First-principles data

Compound	Case	Theory	Remark	Mean carbon-ruthenium bond length to the surface [Å]	Mean Bader (QTAIM) charge of a molecule's largest adsorbed fragment [e]	Shift in the slab cell's dipole moment on inhibitor coverage, relative to the uninhibited surface (positive end towards vacuum counted as positive) [e Å]
bare Ru(0001)	inhibitor layer of iodoethane (bound by EtI → C2H4* + I* + ½ H2), 1.57 nm² cell, 0.6 molecules per nm²	r2SCAN+rVV10	the first product reacted further	2.27	-0.35	0.46